First-principles data

| crystal | symmetry | method | calculated onset above band gap [eV] | onset of direct absorption at 10 per μm [eV] | direct absorption at 589 nm [per μm] | efficiency of an ideal solar cell 0.5 μm thick by direct absorption [%] |
|---|---|---|---|---|---|---|
| Ba$_3$S$_7$Zr$_2$ | Cmmm | r2SCAN+rVV10 shifted to the HSE06 gap | 0.93 | 2.37 | 1.5 | 15.6 |
| Li$_5$MnN$_4$ | Pmmn | r2SCAN shifted to the HSE06 gap | 0.18 | 2.50 | 0.17 | 17.7 |